Computed values

Crystal	Symmetry	Functional	Computed largest gap near E$_F$ [eV]	Computed E$_{gap}$ (HOMO-LUMO) [eV]
Ca$_2$HgBr$_6$	C2/m, monoclinic	LDA	1.873	1.873